Cu(001)/P4mm-PbTiO3(001)/Cu(001) junction in short circuit, film of 17 cation planes ending in TiO2, fcc Cu taking the film's in-plane lattice, abrupt single-domain model, planes indexed from the interface with negative polarization bound charge / r2SCAN+rVV10 (remark: not checked against measurements; the electrode is strained by up to 8.7%) / DOS at the Fermi level in cation layer 13 0.51 per eV per cation / DOS at the Fermi level in cation layer 14 0.0077 per eV per cation / DOS at the Fermi level in cation layer 15 0.95 per eV per cation / DOS at the Fermi level in cation layer 16 0.034 per eV per cation / DOS at the Fermi level in cation layer 17 1.1 per eV per cation